- ordered SrSe0.2S0.8 [C2/m, No. 12], Se on the S site (SeS), most favourable growth environment for this defect, position 4i, (x, y, z) = (0.4, 0, 0.1): r²SCAN+rVV10 with HSE06 band edges formation energy with the Fermi level at midgap 0.04 eV